intermediate in the aqueous cleavage of the Si-O bond of SiH$_{2}$(GeH$_{3}$)-OH (a cluster model of SiGe) by water, 3 further explicit waters, in pure water, associative path; at this point: adduct by ωB97M-V/SMD//B3LYP-D4 -> Si-O Wiberg bond order (bond to the leaving group) 0.64, intrinsic atomic orbital charge on the central Si 1.08 e, intrinsic atomic orbital charge on the leaving O -0.84 e